Calculated properties

ZrO₂(-111) in the monoclinic phase, hydroxylated with 4.5 bridge-site OH per nm², etch step *Zr + *OH + HF(g) + NH3(g) → *Zr-F + H2O(g) + NH3(g) (HF turning OH into H2O, with NH3 as the proton's relay), 1.33 nm² slab cell; ωB97M-V//r2SCAN+rVV10 (remark: not checked against measurements; no saddle was found; the barrier from the intact adsorbed state is unknown); overall barrier (largest rise from any state to a later one, desorption included) 1.77 eV
β-Si₃N₄(0001) (NH₂: 6.0 nm⁻², NH: 6.0 nm⁻²), band of the Si-N stretch of NH2 bonded to Si (mixed with the motion of the slab's own bonds; 3 modes per cell) at the reacting site before the step N-H* + MoCl5 → N-MoCl4* + HCl, 1.5 nm² per periodic cell; PBEsol (remark: not checked against measurements; rough, from few k-points); infrared intensity (per cell, summed over both in-plane directions) 150 km/mol
gas-phase ion-pair formation e⁻ + Hf(NMe2)(OEt) → Hf(NMe2)⁺ + OEt⁻ + e⁻; B2GP-PLYP-D3(BJ)//ωB97X-D3(BJ) (remark: not checked against measurements); thermochemical threshold energy at 0 K 9.47 eV
AlH₂F_ads → AlHF_ads + H_ads on aluminum-terminated RuAl(100); RPBE//rev-vdW-DF2; activation barrier from the adsorbed reactant 1.02 eV; energy of the transition state relative to the gas-phase reactant -0.88 eV
monoclinic HfO₂(-111) ALD starting surface with 2.3 terminal hydroxyls and 2.3 bridging hydroxyls (OH) per nm², reaction O-H* + Ir(acac)3 → O-Ir(acac)2* + Hacac (first ligand exchange), in-plane supercell area 1.31 nm²; r2SCAN+rVV10; length of the new Ir-O bond in the product 1.87 Å
Ir(111), with a quarter layer of O in fcc hollows (2×2), Ru atom (in C5H5Ru; bonded to 5 C, and to O and 3 Ir of the surface) of the adsorbed product of the step RuCp2 → Ru(C5H5)* + C5H5*, coverage 0.98 per nm²; PBEsol ΔSCF on r2SCAN+rVV10 geometries (remark: not checked against measurements; the product may have lower forms; less sure for a transition metal in a compound); core-level Ru 3d5/2 binding-energy shift (relative to Ru bonded to 10 C in gaseous RuCp2, after adding the adsorbate-free surface's work function) -0.09 eV
amorphous 3:1:1 indium-gallium-zinc oxide, O atom (neighbours Ga at 1.85 Å (which has 4 O), In at 2.09 Å (6 O), In at 2.10 Å (6 O)), non-defective cell, melt-quench realization 1, spectrum broadened by 1 eV, photon energies calibrated using the experimental ZnO peak; r2SCAN with half a core hole (remark: such values missed their lab check; a learned potential made the glass); onset of the O K-edge absorption (where the cross-section reaches 0.25 Mb) 531.86 eV; centroid of the O K-edge absorption (over 528 to 548 eV) 538.88 eV; peak energy of the O K-edge absorption (1st of 2 peaks) 534.4 eV; peak energy of the O K-edge absorption (2nd of 2 peaks) 539.3 eV
MgO [Fm-3m], titanium interstitial (Tiᵢ), each chemical potential set to the energy per atom of the pure element; HSE06 (remark: a lower state may be missing; a hybrid suits this metal reservoir poorly; not checked against measurements); formation energy with Fermi level in mid gap 6.67 eV; most stable charge with Fermi level in mid gap 3 e; formation energy with Fermi level at valence band top (charge +3) -3.14 eV; formation energy with Fermi level at valence band top (charge +2) 1.01 eV; formation energy with Fermi level at valence band top (charge +1) 5.94 eV; formation energy with Fermi level at valence band top (charge 0) 12.15 eV
4H-SiC, vacancy–oxygen defect pair (V(Si)–O(C)), 4H polytype, charge -1, spin 1/2, on the hexagonal site of C and the quasi-cubic site of Si, about C1 symmetry, nucleus: C with 3 Si at 1.83 to 1.84 Å, with the most spin; DD-PBE0 on HSE06 geometries; isotropic ¹³C hyperfine coupling a 109 MHz; axial ¹³C hyperfine coupling b (A∥ = a + 2b) 55.6 MHz; net spin on the atom (in its Voronoi cell) 0.638 electrons
pristine Cu(111) compared to a-SiO₂ with a surface OH density of 4.1 per nm², initial uptake of tetraisopropoxohafnium after the inhibitor (dimethylamino)trimethylsilane (100 Pa; a layer with a one-molecule gap in each cell wherever it stays), precursor partial pressure 10 Pa; transition-state theory on optB88-vdW//r2SCAN+rVV10 (no better than guessing on published processes) (remark: r2SCAN+rVV10 missed its lab check on sticking probabilities; first steps on ideal surfaces, not a film's selectivity; one patch of a glass that a learned potential made; the slab has a lower form; this approach missed its lab check on selectivity; uptake on Cu(111) may be too high; uptake on SiO2 is rough); log10 of the uptake rate on Cu(111) over that on SiO2 (150 °C) 0.0
gas-phase dissociation Si(NMe2)2(OEt)⁻ → Si(NMe2)(OEt) + NMe2⁻; ωB97M-V//ωB97X-D3(BJ) (remark: not checked against measurements); dissociation energy at 0 K 2.52 eV
Ti(CH₃)Cl₃* + H* → Ti(CH₃)Cl₂* + HCl* on Si-terminated C54-TiSi₂(111); harmonic transition-state theory on rev-vdW-DF2 (remark: this method missed its lab check on barriers); log10 of the forward rate constant in s⁻¹ (200 °C, per site at unit coverages) -2.5; log10 of the forward rate constant in s⁻¹ (300 °C, per site at unit coverages) 0.4; log10 of the forward rate constant in s⁻¹ (400 °C, per site at unit coverages) 2.4
bare GaN(10-10), etch step *Ga + *NH2 + HF(g) → *Ga-F + NH3(g) (HF turning NH2 into NH3; once the site has reacted with 2 HF), 0.99 nm² cell; RPBE//r2SCAN+rVV10 (remark: not checked against measurements); activation barrier (from the adsorbed state) 1.61 eV; transition-state energy (relative to the separated reactants) 1.14 eV; reverse barrier (from the adsorbed products) 1.04 eV
wurtzite GaN with Mg on 8.33% of the cation sites and Si on 8.33% of the cation sites, stress-free, one quasi-random Ga40Mg4Si4N48 cell; LDA (remark: not checked against measurements); longitudinal sound speed along c at open circuit 8.23 km/s
undercoordinated Ge atom (three bonds to Si, one dangling bond) near the boundary between SiO₂ and the (001) surface of relaxed Si₀.₇₅Ge₀.₂₅, 0.5 Å into the Si0.75Ge0.25 from interface 2, total charge 0, reaction: Ge• + H2 → Ge-H + H; HISS (remark: one path at one site in one model; the released atom ends up bonded, not free; the reactants have a lower arrangement; the same calculation in HSE06 missed its lab check); energy of the initial state relative to the neutral dangling bond alone and H2 in the gas 0.80 eV
the reaction Al(N(CH3)2)Cl2* → AlCl2* + N(CH3)2* on Al/Ni-terminated NiAl(110); rev-vdW-DF2 (remark: this method puts whole depositions too far uphill); reaction energy (each species adsorbed separately) 0.78 eV
ion-pair production in the gas phase (e + Co(O)H → CoH⁺ + O⁻ + e); ωB97M-V//ωB97X-D3(BJ) (remark: not checked against measurements; unsure, as CCSD(T) disagrees); thermochemical threshold energy at 0 K 10.25 eV
Ru(0001) surface with a 1/4 ML p(2×2) oxygen adlayer in hcp hollow sites, C atom (in C11H13Hf; bonded to H, 2 C and Hf; one of 10 alike) of reacted HfCp2Me2 (split into C11H13Hf (on O) and CH3 (on Ru)), θ = 0.99 nm⁻²; r2SCAN on r2SCAN+rVV10 geometries (remark: other products may be lower); Bader charge of C (ground state) -0.10 e; Bader charge of C (with the core hole, counting its charge) -1.27 e; adsorbate's gain of Bader electrons with the core hole (which overstates the charge transfer) 0.58; range of the initial-state C 1s shifts over the like atoms (highest less lowest) 0.17 eV
Σ13 (510)[001] symmetric tilt grain boundary in diamond-cubic Ge; r2SCAN (remark: not checked against measurements); work of cleaving the perfect crystal on the boundary's planes 2.54 J/m²
Si-I, vanadium interstitial, defect conc. 1E20/cm3, q = +2, 3 unpaired e⁻, excl. free-carrier scattering; r2SCAN + T-matrix and Boltzmann transport (remark: this method missed its lab check on dopants that give free carriers; leaves out scattering by the defect's spin or reorientation); mean phonon-defect scattering rate (1 THz) 0.10 ns⁻¹; mean phonon-defect scattering rate (1.5 THz) 0.60 ns⁻¹; mean phonon-defect scattering rate (2 THz) 2.2 ns⁻¹; mean phonon-defect scattering rate (3 THz) 16 ns⁻¹; mean phonon-defect scattering rate (4 THz) 53 ns⁻¹; mean phonon-defect scattering rate (6 THz) 110 ns⁻¹
H₂O + Si(SiH₃)₄ reaction yielding Si(OH)(SiH₃)₃ + SiH₄ in water, purely implicit solvation in pure water, undissociated molecules at 1 M; PBE0-D3(BJ)/SMD//B3LYP-D4 (remark: checked against only a few measurements); Gibbs energy of reaction at 25 °C -25.9 kJ/mol
Ir₂ZnB₂ [I4/mmm], r2SCAN-relaxed structure; LAK + Boltzmann transport with a constant mean free path (remark: the same calculation in r2SCAN missed its lab check; so anisotropic that a polycrystal's value can lie far from the mean); apparent carrier density from the size of the mean Hall coefficient at 295 K 0.489 ×10²² cm⁻³; Hall mobility at 295 K per nm of mean free path 3.25 cm²/(V s)
a-MoO₃ vs. a-HfO₂ substrate pair (the former modeling Mo native oxide with 4.1 OH/nm², the latter with 6.7 OH/nm²), initial uptake of tetrakis(dimethylamido)hafnium with no inhibitor, precursor partial pressure 10 Pa; transition-state theory on r2SCAN+rVV10 (no better than guessing on published processes) (remark: this method missed its lab check on sticking probabilities; first steps on ideal surfaces, not a film's selectivity; one patch of a glass that a learned potential made; this approach missed its lab check on selectivity; uptake on oxidised Mo may be too high); log10 of the uptake rate on oxidised Mo over that on HfO2 (150 °C) 0.0; log10 of the uptake rate on oxidised Mo over that on HfO2 (250 °C) 0.0; log10 of the uptake rate on oxidised Mo over that on HfO2 (350 °C) 0.0
the reaction AlCl2I* → AlCl2* + I* on Al-terminated Al3Ti(110); optB88-vdW//rev-vdW-DF2 (remark: this method puts whole depositions too far uphill); reaction energy (each species adsorbed separately) 0.08 eV
H-covered GaN(0001), with one In atom in the nearest like top site that isn't bonded to the site, reaction H* + H* → H2(g) (recombinative desorption) at two neighbouring top atoms (Ga-H and Ga-H), H on three top atoms in four, 1.05 nm² cell; transition-state theory on HSE06-D3(BJ)//r2SCAN+rVV10 (remark: r2SCAN+rVV10 missed its lab check on barriers); log10 of the rate constant of crossing the barrier in s⁻¹ (700 °C) 0.7; log10 of the rate constant of crossing the barrier in s⁻¹ (900 °C) 3.1; log10 of the rate constant of crossing the barrier in s⁻¹ (1100 °C) 4.8
Si2N2O [Cmc21], N on O's site next to a vacancy of O, charge +2, spin 1/2, about Cs symmetry, nucleus: N with 2 Si at 1.68 Å, part of the defect and with the most spin; HSE06; isotropic ¹⁴N hyperfine coupling a 26.7 MHz; axial ¹⁴N hyperfine coupling b (A∥ = a + 2b) 37.6 MHz; quadrupole coupling eQVzz/h of ¹⁴N 5.45 MHz; field-gradient asymmetry η 0.56; net spin on the atom (in its Voronoi cell) 0.817 electrons; net s spin on the atom (in its PAW sphere) 0.020 electrons
otherwise clean 1 ML Ge/Si(001)-(2×1), reaction SnH2* → Sn* + H2(g) (elimination from an adsorbed fragment; the group's H leaves with one of its own H atoms) bridging neighbouring atoms of two dimers in one row (Ge and Ge), in-plane supercell area 2.36 nm²; transition-state theory on HSE06-D3(BJ)//r2SCAN+rVV10 (remark: not checked against measurements; the surface rearranged as it relaxed); log10 of the rate constant of crossing the barrier in s⁻¹ (from the start of the path, 400 °C) 6.4; log10 of the rate constant of crossing the barrier in s⁻¹ (from the start of the path, 600 °C) 7.9; log10 of the rate constant of crossing the barrier in s⁻¹ (from the start of the path, 800 °C) 8.9; log10 of the rate constant of crossing the barrier in s⁻¹ (from the start of the path, 1000 °C) 9.5
cubic InP [F-43m], substitutional copper on the indium site (Cu(In)), lowest-energy configuration for each charge state; HSE06; relaxation volume (charge 0) -16.4 Å³; slope of the formation energy with tensile biaxial strain in the (001) plane (charge 0) 66 meV/%; slope of the formation energy with tensile strain under uniaxial stress along [110] (charge 0, minimum over orientations) 13 meV/%; slope of the formation energy with tensile strain under uniaxial stress along [110] (charge 0, maximum over orientations) 52 meV/%
dissociative electron ionisation of isolated Ca(O₂CH)₂ (products: Ca(O₂CH), rearranged O₂CH⁺, 2 e⁻); ωB97M-V//ωB97X-D3(BJ) (remark: not checked against measurements); thermochemical threshold energy at 0 K 13.33 eV
N at the Σ5 (001) twist GB in bcc Mo, solute coverage of one atom per 0.99 nm²; r2SCAN (remark: not checked against measurements); free-surface segregation energy from an interstitial site in bulk Mo (negative if bound) (solute at its most stable site on either fracture surface) -2.99 eV
the gas-phase ion-pair formation e⁻ + GeClI3 → GeClI2⁺ + I⁻ + e⁻; PBE0-D3(BJ)//ωB97X-D3(BJ) (remark: not checked against measurements); thermochemical threshold energy at 0 K 7.26 eV
wurtzite GaN containing 16.7 at.% boron relative to total cations, σ = 0, Ga₄₀B₈N₄₈ SQS (one configuration), lowest path found for P reversal of 48 f.u., no constraint on the path; LDA (remark: not checked against measurements); switching barrier 116.2 meV per formula unit